{"formula": "α-aluminium oxide", "case": "Hf_Al, overall spin moment 1 μB when the defect charge is 0, 0 μB when it is -1", "xc": "r2SCAN meta-GGA", "remark": "such values missed their lab check", "relaxation energy (charge 0, from the geometry of charge -1) [eV]": 2.40}